{"formula": "hydrogen-terminated germanium (110) with one Ge-H bond per top-layer atom", "case": "etch step (*Ge)(*GeH)2Ge(NH2) + HF(g) → (*Ge)(*GeH)GeF(NH2) + *GeH2 (HF breaking the Ge-Ge chain bond), cell area 1.36 nm²", "xc": "r2SCAN+rVV10", "equilibrium length of the product's new Ge-F bond [Å]": 1.79, "equilibrium length of the product's new Ge-H bond [Å]": 1.54}